DFT results

With TPSS, we obtain for MnP-type nickel monosilicide (5 GPa) a mean density of states in a window of roughly ±0.2 eV centred on E_F of 0.241 states/eV per atom.

Calculations on NaAs (P4/mmm) with DFT-PBE yield a mean density of states in a window of roughly ±0.2 eV centred on E_F of 0.318 states/eV per atom and a mean Fermi velocity ⟨v_F⟩ of 10.60 10⁵ m/s.

Calculations on Ag₃Zn₃CdSn (Pmm2) (biaxially strained by +1.6% in the (100) plane, cell otherwise fixed) with DFT (r2SCAN) (remark: doubtful: the k-mesh, or the interpolation on it, may be too coarse) yield a mean density of states in a window of roughly ±0.2 eV centred on E_F of 0.290 states/eV per atom.

Calculations on PdPtSe₂ (R3m) with r2SCAN+rVV10 yield a mean density of states in a window of roughly ±0.2 eV centred on E_F of 0.514 states/eV per atom and a mean Fermi velocity ⟨v_F⟩ of 6.602 10⁵ m/s.

Calculations on ordered RuCl₀.₅Br₂.₅ (Amm2) (uniaxial strain ∥ [100]: -1%) with PBE+D3(BJ) yield a mean density of states in a window of roughly ±0.2 eV centred on E_F of 0.716 states/eV per atom, a strain-induced change in total energy of 0.527 meV atom⁻¹ and a uniaxial stress σ (positive in tension) of -0.863 GPa.

With optB88-vdW, we obtain for tantalum monoarsenide (P6̄m2) a mean density of states in a window of roughly ±0.2 eV centred on E_F of 0.155 states/eV per atom and a mean Fermi velocity ⟨v_F⟩ of 3.749 10⁵ m/s.

Calculations on HfZrTiN₃ (I4mm) with DFT-PBE yield a mean density of states in a window of roughly ±0.2 eV centred on E_F of 0.346 states/eV per atom.

With PBE+D3(BJ), we obtain for ReSSe (P6̄m2) (in the unit cell of WSSe) a mean density of states in a window of roughly ±0.2 eV centred on E_F of 0.852 states/eV per atom, a spin polarisation near the Fermi level of 12.60 % and a maximum local spin moment of 0.322 μ_B.